{"compound": "InAl3P2Sb2", "space_group": "No. 115", "method": "DFT-LDA", "formation enthalpy [eV/atom]": -0.25}